formula	symmetry	system	functional	remark	result
wurtzite Al0.75Sc0.25N co-doped with Si on 8.33% of cation sites and C on 8.33% of anion sites	-	fully relaxed Al32Sc12Si4C4N44 supercell, one special quasi-random structure	r2SCAN+rVV10	-	effective coordination number of Al 4.0; mean bond length of Al 1.909 Å; effective coordination number of Si 4.0; mean bond length of Si 1.819 Å; effective coordination number of Sc 4.0; mean bond length of Sc 2.079 Å
H/Si(100)-(2×1) at 1 ML coverage (one H on each dimerized Si)	-	band of the symmetric Si-O stretch of O bonded to C and Si (mixed with the Si-C stretch of CH2 bonded to C and Si; one mode per cell) at the reacting site after the step Si-H* + Si(nPr)(OMe)3 → Si-Si(nPr)(OMe)2* + MeOH, supercell cross-section 1.2 nm²	r2SCAN+rVV10	the product may have lower forms	mean length of the stretching bonds 1.645 Å; Cartesian force constant between the bond's two atoms (along the bond) 23.6 eV/Å²; share of the named motion in the band 39 %
the reaction IrO(hfac)* → IrO* + hfac* on Ir(111)	-	hfac: hexafluoroacetylacetonate	RPBE//rev-vdW-DF2	the top lies below the separated reactants or products	activation barrier from the adsorbed reactant -0.04 eV
silicon carbide	P6_3mc	γ-line for a rigid shift of 1/3[2-1-10] on the (0001) plane, shuffle set	HSE06 on r2SCAN geometries	not checked against measurements	unstable stacking fault energy (relaxed only along the normal) 4326 mJ/m²
InSb	F-43m	in tension along [100], other stresses relaxed	RPBE	not checked against measurements	engineering tensile strain at the peak stress 30 %
gaseous BCl3(AsH3)	-	name: (arsine)trichloroboron	binary-encounter-Bethe (BEB) theory on Hartree-Fock orbitals with an ωB97M-V threshold	not checked against measurements	total electron-impact ionization cross section at 100 eV 15.1 Å²; total electron-impact ionization cross section at 200 eV 11.5 Å²; total electron-impact ionization cross section at 500 eV 6.54 Å²; total electron-impact ionization cross section at 1000 eV 3.91 Å²
Ti-doped tetragonal HfO2 (P42/nmc) with 6.25% of the cation sites substituted	-	Hf30Ti2O64 SQS supercell, one configuration, matched to the polar phase's (001) plane at -2% biaxial strain, own lowest-energy orientation	DFT (PBEsol)	not checked against measurements; the tetragonal cell is distorted, and is tetragonal only on average	mean optical permittivity 5.20
SiHI3 adsorbed on the Ni/Si-terminated NiSi(111) surface	-	-	rev-vdW-DF2	this method missed its lab check on binding energies	harmonic free energy of adsorption at 10 Pa (200 °C) 0.49 eV; harmonic free energy of adsorption at 10 Pa (300 °C) 0.76 eV; harmonic free energy of adsorption at 10 Pa (400 °C) 1.02 eV
rock-salt AlN co-doped with 16.7 at.% Zn and 8.33 at.% Ta (cation basis)	-	fully relaxed Al36Zn8Ta4N48 supercell, one special quasi-random structure	r2SCAN+rVV10	-	volume per cation site 17.65 Å³
zinc-blende Ge0.5Si0.5	F-43m	N interstitial, ordered host, defect in charge state -1	HSE06 hybrid DFT	from a small supercell, whose images affect the defect strongly	distance from N to Si (the nearest Si) 1.69 Å; stretching force constant between N and Si (the nearest Si) 21.7 eV/Å²; distance from N to Si (the 2nd nearest Si) 1.78 Å; stretching force constant between N and Si (the 2nd nearest Si) 11.9 eV/Å²; distance from N to Ge (the nearest Ge) 1.91 Å; stretching force constant between N and Ge (the nearest Ge) 13.6 eV/Å²
gas-phase dissociative ionization e⁻ + SiHEt3 → SiEt3 + H⁺ + 2 e⁻	-	-	CCSD(T)//ωB97X-D3(BJ)	not checked against measurements	thermochemical threshold energy at 0 K 17.60 eV
gas-phase reaction BMe2(SiCl3) → BMe2 + SiCl3	-	-	a collision-limit estimate on ωB97M(2)//PBE0-D3(BJ)	not checked against measurements	log10 of an upper bound on the high-pressure rate constant in s⁻¹ (200 °C) -22.8; log10 of an upper bound on the high-pressure rate constant in s⁻¹ (300 °C) -15.5; log10 of an upper bound on the high-pressure rate constant in s⁻¹ (400 °C) -10.4
O transport along the (11-21)/[1-100] symmetric tilt grain boundary in hexagonal close-packed Ru	-	-	DFT (PBEsol)	the same calculation in r2SCAN missed its lab check	segregation energy from its most stable site in bulk Ru (negative if bound) -0.63 eV
β-Si3N4(0001) precovered with 6.0 F/nm² and 6.0 NH/nm², with 1.3 N/nm² each then replaced by 3 F	-	1.50 nm^2 surface supercell	HSE06//r2SCAN+rVV10	a rebuilt layer, which a real surface needn't reach	highest occupied level of the slab's upper half (relative to vacuum) -7.37 eV; lowest unoccupied level of the slab's upper half (relative to vacuum) -1.11 eV
amorphous SiO2 surface bearing 4.1 OH groups per nm²	-	reaction O-H* + Hf(NMe2)4 → O-Hf(NMe2)3* + HNMe2 (Hf(NMe2)4 = tetrakis(dimethylamido)hafnium) at a full inhibitor layer of butyltrihydroxysilane (bound by Si(nBu)(OH)3 + H* → SiC4H11O2* + H2O; 2.8 per nm²), less one molecule per cell,, 1.45 nm² slab cell, gas phase at 10 Pa	transition-state theory on optB88-vdW//r2SCAN+rVV10	not checked against measurements; from a constrained structure, not a true saddle; one patch of a glass that a learned potential made; the slab has a lower form; with estimated vibrations	log10 of the net rate per site in s⁻¹, ignoring competing reactions (150 °C) 4.1; log10 of the net rate per site in s⁻¹, ignoring competing reactions (250 °C) 4.1; log10 of the net rate per site in s⁻¹, ignoring competing reactions (350 °C) 4.0
interstitial C in a stack of monoclinic ZrO2(010) between TiN(001) electrodes with 5.5 more O per nm²	-	1.3 Å from the electrode's outer plane at interface 1, 9.2×10¹³ per cm²	r2SCAN meta-GGA	one site in one model; another form of the defect shifts it differently; only its sign was checked against measurements	shift of the electron barrier (positive if the effective work function rises) -0.24 eV
w-AlN:Sc with Sc at 41.7% of cation sites, located in every other (0001) cation plane	-	single-domain configuration, supercell of Al28Sc20N48, σij = 0 for all components	DFT (PBEsol)	-	piezoelectric constant d33 24.4 pm/V; piezoelectric constant d31 -9.3 pm/V; piezoelectric constant d15 -3.8 pm/V; piezoelectric constant d33,f of a clamped film (along c) 11.43 pm/V
cobalt monosilicide	P2_13	substitutional vanadium impurity at the Co site	r2SCAN meta-GGA	not checked against measurements; it's magnetic in only some functionals	formation energy relative to that of V's most stable site (extreme Co-rich limit, where a native defect costs no energy) 2.07 eV; formation energy relative to that of V's most stable site (extreme Si-rich limit, where a native defect costs no energy) 0.00 eV; formation energy relative to that of V's most stable site (chemical potentials midway between their two extremes) 0.39 eV
an adatom of H on free-standing monolayer 2H-WSe2	-	-	dielectric-dependent range-separated hybrid r2SCAN	-	most stable charge with Fermi level in mid gap 0.00 e; highest stable charge 1 e; lowest stable charge -1 e
gaseous CoFCl2⁺	-	quartet, rearranged, cation of: dichlorofluorocobalt	ωB97X-D3(BJ)	-	harmonic wavenumber (mode 1 of 6 in ascending order) 37 cm-1; harmonic wavenumber (mode 2 of 6 in ascending order) 82 cm-1; harmonic wavenumber (mode 3 of 6 in ascending order) 93 cm-1; harmonic wavenumber (mode 4 of 6 in ascending order) 216 cm-1; harmonic wavenumber (mode 5 of 6 in ascending order) 566 cm-1; harmonic wavenumber (mode 6 of 6 in ascending order) 752 cm-1
the reaction Mo(N(CH3)2)(NH)* → Mo(NH)* + N(CH3)2* on Mo/N-terminated β-Mo2N(001)	-	-	harmonic transition-state theory on rev-vdW-DF2	this method missed its lab check on barriers; the program warned about an electronic state	log10 of the backward rate constant in s⁻¹ (300 °C, per site at unit coverages) 7.9
gas-phase dissociative electron attachment e⁻ + Ir(EtCp)(C2H4) → Ir(C2H4) + EtCp⁻	-	-	B2GP-PLYP-D3(BJ)//ωB97X-D3(BJ)	not checked against measurements	thermochemical threshold energy at 0 K 2.47 eV
CH3C(C)CH on the (111) surface of rhodium	-	-	RPBE//rev-vdW-DF2	the same calculation in rev-vdW-DF2 missed its lab check	formation energy (against CH4(g) and H2(g)) 4.83 eV
Zn:Hf0.5Zr0.5O2 in the antipolar Pbca phase, 3.12 cation% Zn, with compensating V_O on 1.56% of O sites	-	fully relaxed Zr16Hf15ZnO63 supercell, one special quasi-random structure	HSE06 on r2SCAN+rVV10 geometries	not checked against measurements	highest filled level relative to the polar Pca21 phase's (aligned at the anions) -0.10 eV; lowest empty level relative to the polar Pca21 phase's (aligned at the anions) 0.06 eV